Computed values

## Ba2SnP2 [Immm]
DFT (PBEsol) results
electronic density of states near the Fermi level (within about 0.2 eV): 0.235 states/eV per atom

## ZrTi2PdSi4 [No. 6], (010) in-plane biaxial strain of +0.8%
r2SCAN meta-GGA results
electronic density of states near the Fermi level (within about 0.2 eV): 0.420 states/eV per atom
elastic strain energy: 1.189 meV atom⁻¹
mean in-plane normal stress in the tension-positive convention: 1.624 GPa

## UCoGa [No. 189]
r2SCAN meta-GGA results
remark: doubtful
electronic density of states near the Fermi level (within about 0.2 eV): 0.706 states/eV per atom
spin polarization P close to the Fermi level: 8.45 %
highest spin moment of any atom: 1.810 Bohr magnetons

## MgCu2Zn3Si2 [P3m1]
DFT (PBEsol) results
electronic density of states near the Fermi level (within about 0.2 eV): 0.283 states/eV per atom

## Cu2Ge [No. 129]
r2SCAN+rVV10 results
electronic density of states near the Fermi level (within about 0.2 eV): 0.330 states/eV per atom

## Lu4CuIn3 [No. 123], (001) in-plane biaxial strain of +2.4%
SG4 results
remark: doubtful
electronic density of states near the Fermi level (within about 0.2 eV): 0.678 states/eV per atom

## VMn2Ge [No. 123]
DFT-LDA results
electronic density of states near the Fermi level (within about 0.2 eV): 0.861 states/eV per atom
⟨vF⟩: 2.279 10⁵ m/s
spin polarization P close to the Fermi level: -50.44 %
highest spin moment of any atom: 0.516 Bohr magnetons

## AlB2-type NbB2 [No. 191], (10-10) in-plane biaxial strain of +3.6%
HSE06 hybrid DFT results
electronic density of states near the Fermi level (within about 0.2 eV): 0.299 states/eV per atom
⟨vF⟩: 9.613 10⁵ m/s
elastic strain energy: 47.53 meV atom⁻¹
mean in-plane normal stress in the tension-positive convention: 21.58 GPa